Simulation summary

When the bilayer with SnS2 below and HfSSe above, AbC AcB stacking, HfSSe layered Se-Hf-S from the bottom (stacking listed bottom to top, anions in uppercase, layers strained to a common in-plane lattice constant) is calculated with LDA (remark: not checked against measurements), the interlayer spacing between the facing atomic planes is 2.931 Å, the electrostatic potential step (vacuum above minus below) is 178.9 mV, the interlayer shear mode of rigid layers is 14.8 cm-1 and the interlayer breathing mode of rigid layers is 32.4 cm-1.
We ran rev-vdW-DF2 on a bilayer of BiTeI (Te-Bi-I from the bottom) in AbC AcB stacking (bottom-up stacking notation, uppercase anions) (remark: not checked against measurements; sensitive to the choice of valence shells) and found that its interlayer spacing between the facing atomic planes is 3.226 Å.
When an AbbA BaaB In2SeTe homobilayer of GaSe-type layers, sequence Te-In-In-Se / Se-In-In-Te from the bottom up (bottom-up stacking notation, uppercase anions) is calculated with optB86b-vdW (remark: not checked against measurements; sensitive to the choice of valence shells), the interlayer spacing between the facing atomic planes is 3.015 Å.
When a parallel two-layer stack with HfS2 (AbC) below and MgCl2 (AbC) above (stacking listed bottom to top, anions in uppercase, layers strained to a common in-plane lattice constant) is calculated with optB86b-vdW (remark: not checked against measurements), the interlayer spacing between the facing atomic planes is 3.056 Å, the electrostatic potential step (vacuum above minus below) is 100.9 mV, the interlayer shear mode of rigid layers is 18.9 cm-1 and the interlayer breathing mode of rigid layers is 38.7 cm-1.
We ran rev-vdW-DF2 on parallel-stacked bilayer MoSi2N4 (AbBcBbA BcCaCcB) (strain: -2% biaxial, stacking order: bottom → top, anions: uppercase) (remark: not checked against measurements) and found that its interlayer spacing between the facing atomic planes is 2.998 Å, its electrostatic potential step (vacuum above minus below) is 107.3 mV, its interlayer shear mode of rigid layers is 16.4 cm-1, its interlayer breathing mode of rigid layers is 32.2 cm-1 and its mean electrostatic potential at the upper layer's atoms minus the lower's is 104.8 mV.
When a parallel bilayer of GaSe in AbbA BccB stacking (under a vertical pressure of 2 GPa, sites lettered from the bottom, anions in capitals) is calculated with LDA (remark: not checked against measurements), the interlayer spacing between the facing atomic planes is 2.827 Å, the electrostatic potential step (vacuum above minus below) is -49.4 mV, the interlayer shear mode of rigid layers is 21.0 cm-1, the interlayer breathing mode of rigid layers is 37.6 cm-1 and the mean electrostatic potential at the upper layer's atoms minus the lower's is -52.0 mV.
We ran r2SCAN+rVV10 on a bilayer of boron phosphide on WSSe (S-W-Se from the bottom) in AbA Bc stacking (stacking listed bottom to top, anions in uppercase, layers strained to a common in-plane lattice constant) (remark: not checked against measurements) and found that its interlayer spacing between the facing atomic planes is 3.463 Å, its electrostatic potential step (vacuum above minus below) is 789.9 mV, its interlayer shear mode of rigid layers is 28.2 cm-1, its interlayer breathing mode of rigid layers is 53.8 cm-1 and its electron transfer from the lower layer to the upper is -4.11 ×10¹² cm⁻².
When a ZrSSe (S-Zr-Se from the bottom) on ZrSe2 bilayer in AbC AbC stacking (stacking listed bottom to top, anions in uppercase, layers strained to a common in-plane lattice constant) is calculated with rev-vdW-DF2 (remark: not checked against measurements; sensitive to the choice of valence shells), the interlayer spacing between the facing atomic planes is 2.947 Å.
When a bilayer of BiTeCl (Te-Bi-Cl from the bottom) on BiTeCl (Cl-Bi-Te from the bottom) in AcB CaB stacking (bottom-up stacking notation, uppercase anions) is calculated with LDA (remark: not checked against measurements), the interlayer spacing between the facing atomic planes is 2.985 Å, the electrostatic potential step (vacuum above minus below) is -54.7 mV, the interlayer shear mode of rigid layers is 16.5 cm-1, the interlayer breathing mode of rigid layers is 27.8 cm-1 and the mean electrostatic potential at the upper layer's atoms minus the lower's is -55.8 mV.